Simulation summary

| Compound | Symmetry | Functional | Result | observed |
|---|---|---|---|---|
| TlLa2VMo2O12 | C2/c | r2SCAN | crystal density 5.75 g/cm³; decomposition energy (negative if stable) 27 meV atom⁻¹; cohesive energy per atom 6.03 eV/atom | - |
| hexagonal Pd2As | - | r2SCAN | crystal density 10.18 g/cm³; decomposition energy (negative if stable) 14 meV atom⁻¹; cohesive energy per atom 4.05 eV/atom; DOS at EF 0.54 per eV per atom | density = 10.33 g/cm³ (β, Fe2P type (C22), directly measured density) |
| CuHg3O4 | P2_1/c | r²SCAN+U | crystal density 10.38 g/cm³; decomposition energy (negative if stable) 52 meV atom⁻¹ | - |
| AlP | P42/mnm | r²SCAN+rVV10 | crystal density 2.25 g/cm³; decomposition energy (negative if stable) 77 meV atom⁻¹; cohesive energy per atom 4.30 eV/atom | AlP (F-43m): cohesive energy = 193 kcal/mol; AlP (cubic, F-43m): density = 2.4 g/cm³ (300 K) |
| ScSbTe3 | Fddd | r²SCAN+rVV10 | crystal density 5.56 g/cm³; cohesive energy per atom 3.67 eV/atom | - |
| Ba5SrTe2O12 | P-1 | r²SCAN+rVV10 | crystal density 6.23 g/cm³; decomposition energy (negative if stable) 16 meV atom⁻¹; cohesive energy per atom 5.21 eV/atom | - |
| Sr3Ta2O8 | C2/c | r2SCAN | crystal density 6.29 g/cm³; decomposition energy (negative if stable) 68 meV atom⁻¹; cohesive energy per atom 6.63 eV/atom | - |
| La2Cu2O5 | Pbam | r²SCAN+U | crystal density 7.17 g/cm³ | - |
| TiRuSi | Pnma | r2SCAN | crystal density 6.79 g/cm³; decomposition energy (negative if stable) 55 meV atom⁻¹; cohesive energy per atom 6.09 eV/atom; DOS at EF 0.22 per eV per atom | - |
| BiCdSiS4 | P4/nnc | r2SCAN | crystal density 4.27 g/cm³; decomposition energy (negative if stable) 51 meV atom⁻¹; cohesive energy per atom 3.45 eV/atom | - |
| Y3ZrO6 | R-3 | r²SCAN+rVV10 | crystal density 5.24 g/cm³; decomposition energy (negative if stable) 90 meV atom⁻¹; cohesive energy per atom 7.32 eV/atom | - |
| RbK3Ta4O12 | P4/mmm | r2SCAN | crystal density 7.23 g/cm³; decomposition energy (negative if stable) 6 meV atom⁻¹; cohesive energy per atom 6.36 eV/atom | - |